Simulation summary

Crystal & Space group & Theory & Remark & Result \\
\hline
NaRbZnS2 & P3m1 & PBEsol & doubtful & static dielectric constant 11.3 \\
Mg2Cu2AsP & Imma & HSE06 & - & energy of mixing from MgCuAs and MgCuP in the P4/nmm structure 5.382 meV/atom \\
InAlBSb3 & Cm & PET-MAD-S 1.6 (machine-learned potential) & - & bulk modulus 58 GPa \\
SnAlSe & P4/nmm & optB88-vdW & - & density of states within about 0.2 eV of the Fermi level 0.386 states/eV per atom \\